PBEsol run on diffusion of Hf along the fcc Ir Σ5 (210)[001] symmetric tilt GB (remark: the same calculation in r2SCAN missed its lab check) finished: E_seg relative to the most stable bulk Ir site (negative = bound) = -0.89 eV